Computed values

* 2H-MoSe2 (P63/mmc) with As on 2.08% of the Se sites (6.7×10²⁰ cm⁻³), bulk layered crystal, periodic array of neutral dopants, at the undoped r2SCAN+rVV10 lattice, no spin-orbit coupling: r²SCAN on r²SCAN+rVV10 geometries (remark: not checked against measurements; the sampled k-points may miss some valleys) VBM position above E_F in the charged, jellium-compensated undoped cell with the same hole count 0.285 eV